First-principles data

- monoclinic HfO2 in P21/c, La on Hf's site next to interstitial Cu, charge -1, spin 1/2, about C1 symmetry, nucleus: Cu with 3 O at 1.94 to 2.23 Å and 4 Hf at 2.59 to 2.77 Å, part of the defect and with the most spin: PBEsol on HSE06 geometries (remark: transition-metal guests' couplings missed their lab check; this charge is never the stable one; the orbital term is left out, and may be large) ⁶³Cu anisotropic hyperfine constant b (A∥ = a + 2b) 37.6 MHz
- wurtzite ZnO in P63mc, Al on Zn's site next to Cu on Zn's site, charge +1, spin 1/2, about Cs symmetry, nucleus: Cu with 4 O at 1.92 to 2.18 Å, part of the defect and with the most spin: DD-PBE0 on HSE06 geometries (remark: transition-metal guests' couplings missed their lab check; the orbital term is left out, and may be large) ⁶³Cu anisotropic hyperfine constant b (A∥ = a + 2b) -284 MHz
- 3C-SiC, Cu dopant on a Si site (Cu_Si), 3C polytype, charge +1, spin 1, about C3v symmetry, nucleus: Cu with 4 C at 2.00 to 2.03 Å, part of the defect and with the most spin: hybrid DFT (HSE06) (remark: transition-metal guests' couplings missed their lab check; the orbital term is left out, and may be large) ⁶³Cu anisotropic hyperfine constant b (A∥ = a + 2b) -55.5 MHz